Simulation summary

PET-MAD-S 1.6 (machine-learned potential) predicts that monoclinic InGaPAs (space group Pm) has a formation energy per atom of -0.40 eV atom⁻¹.

DFT-PBEsol predicts that monoclinic MnRhB<sub>2</sub>P<sub>2</sub> (space group Pm) has a formation energy per atom of -0.17 eV atom⁻¹.

r2SCAN+SOC predicts that monoclinic CSiGe (space group Cm) (remark: doubtful: it includes the strain energy of another functional's geometry) has a formation energy per atom of 0.39 eV atom⁻¹.

PBE+D2 predicts that 6H-SiC (space group P63mc) (started as P63mc) (remark: doubtful: it includes the strain energy of another functional's geometry) has a formation energy per atom of -0.29 eV atom⁻¹. When it is measured, the formation enthalpy is -65.2 kJ/mol (6H, 298 K).

PBE+D3(BJ) predicts that monoclinic GeSe<sub>2</sub>O<sub>6</sub> (space group P2<sub>1</sub>/c) (remark: doubtful: it includes the strain energy of another functional's geometry) has a formation energy per atom of -1.05 eV atom⁻¹.

PBE+D3(BJ) predicts that monoclinic ordered Bi<sub>2</sub>Se<sub>1.5</sub>Te<sub>1.5</sub> (space group Pm) has a formation energy per atom of -0.27 eV atom⁻¹.

DFT-r2SCAN predicts that Hf4Zr2SiGeO16 (space group P-4m2) (remark: doubtful: it includes the strain energy of another functional's geometry) has a formation energy per atom of -3.25 eV atom⁻¹.

DFT-r2SCAN gives tetragonal TiGeO<sub>4</sub> (space group P-4m2) (remark: doubtful: it includes the strain energy of another functional's geometry) a formation energy per atom of -2.41 eV atom⁻¹.